PBEsol run on Al₃Nb [I4/mmm], O in an interstitial position complexed with a missing Nb atom (Oᵢ–V_Nb), D0_22 structure (remark: not checked against measurements) finished: formation energy relative to the most stable O site in the extreme Al-rich limit, where a native defect has zero formation energy = 0.00 eV, formation energy relative to the most stable O site in the extreme Nb-rich limit, where a native defect has zero formation energy = 1.23 eV, formation energy relative to the most stable O site, at the midpoint of the chemical potential range = 0.00 eV
ωB97M-V/SMD//B3LYP-D4 run on Ge–Ge bond scission by HF₂⁻ in water for the germanium model cluster Ge(OH)₂F–GeH₃, 3 additional explicit H₂O, etchant at 1 mol L⁻¹, associative reaction path (remark: this method missed its lab check) finished: electronic energy of the 4th TS (H is transferred) minus the sum of the electronic energies of the isolated reactants = 67.4 kJ mol⁻¹, electronic energy of the post-reactive complex measured from the reactants at infinite separation = -70.7 kJ mol⁻¹
r²SCAN ΔSCF on r²SCAN+rVV10 geometries run on adsorbate-free Co(0001), C atom (bonded to 2 H, C and Al; C-C 1.53 Å, C-Al 2.03 Å) of intact adsorbed AlEt3, adsorption density 1.19 nm⁻² (remark: its lab check passed, but had no case like this; partly dissociated, with a bond stretched by over 18%; at best metastable, as a reacted form is lower) finished: C 1s core-level binding energy relative to EF (calibrated against one experimental peak) = 283.18 eV
ωB97M-V/C-PCM//B3LYP-D4 run on oxidation of the Si–H bond in the SiGe cluster model SiH(GeH₃)₂–H by H₂SO₅ in aqueous solution, 3 extra explicit H2O, preassociated etchant at 1 mol/L, concerted oxidation (remark: this method missed its lab check) finished: complexation free energy at 25 °C (reactant complex minus separated reactants) = 39.8 kJ mol⁻¹, Gibbs free energy change from the separated reactants to the product complex at 25 °C = -387.7 kJ mol⁻¹
r²SCAN+rVV10 run on (2×2)-O/Ru(0001) (0.25 ML, hcp hollow), surface Ru atom (bonded to O and 9 Ru, and to N of the adsorbate; 0.9 Å below the adsorbate-free surface's top heavy atom; one of 2 alike) beside intact adsorbed Hf(NEtMe)4, adsorption density 0.57 nm⁻² finished: ruthenium–oxygen bond length = 2.10 angstrom, shortest Ru–Ru bond = 2.53 angstrom, upper end of the Ru–Ru bond-length range = 3.05 angstrom, surface–adsorbate Ru–N bond length = 2.26 angstrom
r²SCAN-D4/SMD//B3LYP-D4 run on aqueous cleavage of the Ge-Ge bond of Ge(OGeH3)2(GeH3)-GeH3 (a cluster model of germanium under its native oxide) by F⁻, 3 extra explicit H2O, [etchant] = 1 M, direct route, no adduct (remark: this method missed its lab check; no saddle was found, so a constrained structure stands in for it) finished: TS1 Gibbs energy minus the sum of the isolated reactant Gibbs energies (Ge-F formation, Ge-Ge scission, T = 25 °C) = 110.2 kJ mol⁻¹
PBEsol run on Al/F co-substituted tetragonal Hf₀.₅Zr₀.₅O₂ of space group P42/nmc, with Al on 6.25% of cation sites and F on 3.12% of anion sites, relaxed lattice parameters and positions (zero stress), one Hf₁₅Zr₁₅Al₂O₆₂F₂ SQS, no configurational averaging (remark: not checked against measurements) finished: calculated band gap (counting any defect levels) = 4.16 eV
ωB97M-V/SMD//B3LYP-D4 run on low-k OSG Si-C scission by F⁻(aq) with NH₄⁺(aq) (cluster model Si(OH)₂F-CH₃), 3 additional explicit water molecules, 1 M preassociated etchant, associative pathway (remark: this method missed its lab check) finished: electronic complexation energy (reactant complex minus separated reactants) = -52.7 kJ mol⁻¹, electronic energy change from the separated reactants to the first transition state (forming the Si-F bond) = -32.4 kJ mol⁻¹, relative electronic energy of the adduct intermediate (separated reactants set to zero) = -54.4 kJ mol⁻¹, ΔE(TS2, Si–C cleavage + H transfer) vs. separated reactants = 111.2 kJ mol⁻¹, electronic energy of the post-reactive complex measured from the reactants at infinite separation = -148.5 kJ mol⁻¹
PBEsol ΔSCF on r²SCAN+rVV10 geometries run on amorphous SiO2 with 4.1 OH per nm², C atom (in C2H5OSb; bonded to 2 H, O and C) of the adsorbed product of the step O-H* + O-Sb(OEt)2* → (O)2Sb(OEt)* + EtOH (earlier: Sb(OEt)3 binds at O-H and loses OEt as EtOH), coverage 0.69 per nm² (remark: its lab check passed, but had no case like this; one small patch, and a learned potential made the glass; the surface is metastable, as it has a lower form; the product may have lower forms; less sure, as electrons probably drifted into a level that the hole pulls down) finished: C 1s BE (vs. E_vac of the adsorbate-free surface, one-point calibration to experiment) = 291.76 eV
HSE06-D3(BJ)//r²SCAN+rVV10 run on otherwise clean AlN(101̄0) surface, reaction Ga(C2H5)3(g) + NH2* → NH(Ga(C2H5)2)* + C2H6(g) (exchange with a surface group; the two bonds swap partners) at a surface Al atom, neighbouring N capped by H, 1.23 nm² simulation cell (remark: not checked against measurements; crowded by its periodic images) finished: energy barrier measured from the adsorbed state = 1.87 eV, apparent activation energy (TS relative to the separated reactants) = -0.55 eV, barrier for the back reaction of the adsorbed products = 1.69 eV
PBEsol run on single Bi adatom at a densely packed step edge of Al(100) finished: relative energy of the lower-edge step site (terrace = 0) = -0.071 eV
HSE06 ΔSCF on r²SCAN geometries run on monoclinic O₂Zr [P2₁/c], Ca at the Zr position complexed with Ge at the Zr position (Ca_Zr–Ge_Zr), charge -2, atom: Ca with 7 O at 2.22 to 2.48 Å, part of the defect (remark: such values missed their lab check, which had only other elements) finished: Ca 2p core-level binding energy shift relative to substitutional Ca on the Zr site in charge state -2 = 0.35 eV